Computed values

Compound	Case	Theory	Remark	r(N-H) at charge 0 [Å]	Harmonic wavenumber of the N-H stretching vibration for charge state 0 [cm-1]	Anharmonic N–H stretching frequency, charge state 0 [cm-1]	Harmonic ν(N-D) at q = 0 [cm-1]	ν_anh(N-D), charge 0 [cm-1]
an N dangling bond (backed by two Si) with added H near the interface of Si3N4 on the polar faces of Al0.25Ga0.75N	4.6 Å into the amorphous Si3N4 from interface 2, the N face, (000-1), of Al0.25Ga0.75N against Si3N4	DFT-r2SCAN	one site in one model; this method missed its lab check	1.017	3476	3328	2540	2460